Calculated properties

When Ti substituting for Al in ZnAl2Se4 in I41/amd (1 in 8) is calculated with DFT (LDA), the total magnetization of the cell is 1 μB and the maximum spin magnetic moment on a single atom is 0.980 μB.
When a vanadium dopant on a zinc site in ZnSiO3 in Ibam (on 1 of 8 sublattice sites) is calculated with AM05 (remark: doubtful: the moment doesn't fit the electron count, so bands are partly filled on this k-mesh), the total magnetization of the cell is 2.889 μB and the maximum spin magnetic moment on a single atom is 2.464 μB.
We ran r²SCAN+rVV10 on C substituting for N (next to 4 Sc and 2 Y) in YSc2N3 in Pmmn (4.17% C) (remark: doubtful: the moment doesn't fit the electron count, so bands are partly filled on this k-mesh) and found that its total magnetization of the cell is 0.664 μB and its maximum spin magnetic moment on a single atom is 0.297 μB.
When Ta substituting for Ti (site 1 of 2) in Ti3GeO8 in P-4m2 (1 in 12) is calculated with r²SCAN+D3(BJ)-ATM (remark: doubtful: the moment doesn't fit the electron count, so bands are partly filled on this k-mesh), the total magnetization of the cell is 0.555 μB and the maximum spin magnetic moment on a single atom is 0.070 μB.
When a gallium dopant on a germanium site (Ga(Ge)) in ZrBa2GeO6 in Fm-3m (on 1 of 4 sublattice sites) is calculated with DFT (r2SCAN) (remark: doubtful), the total magnetization of the cell is 0.329 μB and the maximum spin magnetic moment on a single atom is 0.030 μB.
When a neutral cobalt-on-iridium antisite (Co(Ir)) in IrCoF6 in R-3 (calculated in a cell of 32 atoms) is calculated with hybrid DFT (HSE06) (remark: doubtful: the run may have ended in a false, metastable or unconverged electronic or spin state), the total magnetization of the cell is 16 μB and the maximum spin magnetic moment on a single atom is 3.243 μB.
We ran DFT (PBEsol) on a neutral native potassium interstitial (K(i)) in MnNaK2Cl6 in I4/m (calculated in a cell of 30 atoms) and found that its total magnetization of the cell is 13 μB and its maximum spin magnetic moment on a single atom is 4.037 μB.
When a neutral vacancy on the copper sublattice (V(Cu)) in CuNi4La in P-6m2 (calculated in a cell of 36 atoms) is calculated with DFT (r2SCAN) (remark: doubtful: two programs disagree under PBEsol), the total magnetization of the cell is 6.521 μB.
When a neutral aluminum-on-tellurium antisite (Al(Te)) in SnAl2Te in I-42d (calculated in a cell of 32 atoms) is calculated with DFT (r2SCAN) (remark: doubtful: the moment doesn't fit the electron count, so bands are partly filled on this k-mesh), the total magnetization of the cell is 1.239 μB and the maximum spin magnetic moment on a single atom is 0.069 μB.
When a neutral vacancy on the bromine sublattice (V(Br)) in Y2O2BrI in P4mm (calculated in a cell of 48 atoms) is calculated with r²SCAN+rVV10, the total magnetization of the cell is 1 μB and the maximum spin magnetic moment on a single atom is 0.026 μB.
When a neutral vacancy on the phosphorus sublattice (V(P)) (site 3 of 7) in AlIn7P7As in Pm (calculated in a cell of 32 atoms) is calculated with DFT (PBEsol) (remark: doubtful), the total magnetization of the cell is 0.139 μB and the maximum spin magnetic moment on a single atom is 0.014 μB.
When a vanadium dopant on a titanium site in MoTiSTe3 in P3m1 (on 1 of 4 sublattice sites) is calculated with DFT (LDA) (remark: doubtful: the moment doesn't fit the electron count, so bands are partly filled on this k-mesh), the total magnetization of the cell is 1.204 μB and the maximum spin magnetic moment on a single atom is 0.825 μB.
When a tin dopant on a tungsten site (Sn(W)) (next to 6 Te) in Mo2W2STe7 in P3m1 (on 1 of 6 sublattice sites) is calculated with optPBE-vdW (remark: doubtful: the moment doesn't fit the electron count, so bands are partly filled on this k-mesh), the total magnetization of the cell is 0.916 μB and the maximum spin magnetic moment on a single atom is 0.256 μB.
When an iron dopant on a hafnium site (Fe(Hf)) in t-HfO2 (25% Fe-doped) is calculated with DFT (r2SCAN), the total magnetization of the cell is 4 μB and the maximum spin magnetic moment on a single atom is 3.204 μB.
When a neutral Cu interstitial in Sr4PbO5 in I4 (30-atom cell) is calculated with r²SCAN+rVV10, the total magnetization of the cell is 1 μB and the maximum spin magnetic moment on a single atom is 0.110 μB.
We ran DFT (LDA) on a neutral vacancy on the arsenic sublattice (V(As)) in B2PAs in Cm (biaxial ε∥ = +1.2% in (10-10) ({211} in cubic indices), 36 atoms/cell) and found that its total magnetization of the cell is 0.943 μB and its maximum spin magnetic moment on a single atom is 0.303 μB.